Simulation summary

PET-OMat-S (machine-learned potential) predicts that the (10-10) surface of Hf3Co2Au3 (P-62m) (18.0 Å film) has an E_surf of 2.1 J/m².

optB88-vdW predicts that the Li_{Ti} defect in r-TiAl2 (1 in 8) (remark: doubtful: it includes the strain energy of another functional's geometry) has a substitutional energy of 1.0 eV.

BLYP predicts that a neutral Cd vacancy in CdFe2O4 (I41/amd) (28-atom cell, from the pure elements) (remark: doubtful: it includes the strain energy of another functional's geometry) has an energy of formation of 2.1 eV.

MACE-MPA-0 (machine-learned potential) predicts that NiIrCu12 (No. 2) has a VRH shear modulus G of 52.13 GPa, a Hill Young's modulus E_H of 139.8 GPa, a highest zone-center phonon frequency of the computed cell of 233.5 1/cm, a ΔH_mix relative to NiCu6 (C2/m) and IrCu6 (C2/m) of -3.048 meV/atom, a VRH Poisson's ratio of 0.341 and a longitudinal wave speed c_L in a polycrystal of 4.671 km/s.

DFT-PBEsol gives Y3Rh (No. 62) a ΔH_f of -0.5 eV/atom.

DFT-PBEsol gives Co3Ni (No. 59) a K_0 of 244 GPa.

rev-vdW-DF2 predicts that a (100) film of MgHf2Ni2 (about 7 Å thick (on the ordered crystal's own axes), with Zr for the outermost Hf) has a WF of 4.0 eV.

DFT-r2SCAN gives the Cu_{Ag} defect in La5Ag (No. 123) (1 in 4) a substitutional energy of 0.4 eV.

DFT-PBEsol gives the Sb_{S} defect (site 3 of 3) in Hg5ZnS3Se3 (No. 156) (1 in 9) a substitutional energy of 1.8 eV.

r2SCAN+D3(BJ) predicts that the Cu_{Sc} defect (site 2 of 3) in B-type scandia (No. 12) (1 in 12) has a substitutional energy of 8.8 eV.

DFT-HSE06 gives a neutral Cs vacancy in Cs2TcBr4I2 (I4/mmm) (36-atom cell) (remark: doubtful: the run may have ended in a false, metastable or unconverged electronic or spin state) a DOS within ~0.4 eV of E_F of 0.412 states/eV per atom.

DFT-PBEsol gives YNp3H8 (No. 221) a ΔH_f of -0.2 eV/atom.